Task: estimate the DFT (r2SCAN) result for Y2Fe3Ru [P63/mmc].
Answer: absorption cross section per unit volume of a small sphere in water from 400 to 700 nm 14 μm²/μm³ and absorption cross section per unit volume of a small sphere in water from 700 to 1350 nm 4.4 μm²/μm³

Task: estimate the DFT (r2SCAN) result for Cu2TeSeS2 [Cmc21].
Answer: centre of gravity of the occupied Se 4p states with respect to the top of the valence band -3.45 eV, S 3p orbital occupancy per atom 4.7 and centre of gravity of the occupied S 3p states with respect to the top of the valence band -4.34 eV

Task: estimate the DFT (r2SCAN) result for MgCoB4 [Pbam].
Answer: unsigned quadrupole coupling constant (QCC) of Co 81.8 MHz and highest ν$_{NQR}$(Co) 17.4 MHz

Q: What does DFT (r2SCAN) give for IrRh$_{9}$Ni$_{2}$ [P4/mmm, tetragonal]?
A: The density of states at the Fermi level is 1.01 per eV per atom.